First-principles data

At the r2SCAN+rVV10 level, Ca4SbI5 in C2/m shows a mean Bader charge (Ca) of 1.48 e, a mean Bader charge (Sb) of -1.97 e and a mean Bader charge (I) of -0.79 e.